{"formula": "ordered VW0.5Mo0.5", "sg": "Fm-3m", "case": "P = 3 GPa", "xc": "HSEsol", "lowest optical phonon at the zone centre (negative if imaginary) [cm⁻¹]": 195.2}